- orthorhombic NiSbO₂ (C222₁), +3% axial strain in the [100] direction: r²SCAN lowest zone-center optical phonon frequency (negative if imaginary) 43.13 cm⁻¹
- monoclinic TiSnSi₂O₇ (C2): MS-PBEl hole effective mass (harmonic mean over directions) 2.010 m_0
- tetragonal PtYGe₃ (I4mm): GGA-PBEsol volume per atom 19.1 Å^3/atom
- YInSi2O7 (C2): LDA CBM effective mass 0.47 m_0
- tetragonal Al₄Hg₃InZn₄ (I4mm): PET-OMAD-S (machine-learned potential) aggregate shear-wave velocity V_S 1.311 km s⁻¹, θ_D from the mean sound velocity 167.1 K
- tetragonal AuRb₅O₂Te (P4/mmm): r²SCAN formation energy -1.18 eV atom⁻¹
- monoclinic SrGe₂P₂ (C2/m): r2SCAN+rVV10 lattice parameter a 6.712 Å, cell length b 3.880 Å, unit-cell parameter c 8.677 Å, theoretical density 4.485 g cm⁻³, ⟨d_NN⟩ 2.617 Å, average distance d_avg from Sr to the 6 nearest atoms 3.027 Å
- cubic LaBa₃ (Fm3̄m): AM05 N(E) within ~0.2 eV of E_F 1.127 states/eV per atom, Fermi-surface average of v_F 3.129 10⁵ m/s, G_H 9.63 GPa, Hill-averaged Young's modulus 22.85 GPa, elastic tensor component C11 19.36 GPa, elastic tensor component C12 8.53 GPa
- tetragonal ScBa₂O₃Cl (P4/nmm): r2SCAN+rVV10 calculated band gap 3.88 eV
- rhombohedral Mn₅SSe₃Te (R3m): PBEsol+DMFT (remark: not the ground state) calculated band gap 0.65 eV
- trigonal WTiC (P31m): HSE06 calculated band gap 0.00 eV
- monoclinic Al₂Ag₂SSe₃ (C2), uniaxially strained by +3.6% along [100], zero transverse strain: r²SCAN (remark: without LO-TO splitting) ω_max(Γ) 389 cm⁻¹